Crystal, Space group, Method, Calculated E_gap [eV]
Cd₂TaN₃, Cmc2₁, DD-PBE0, 2.18
lead zirconate, Amm2, vdW-DF-C09, 2.61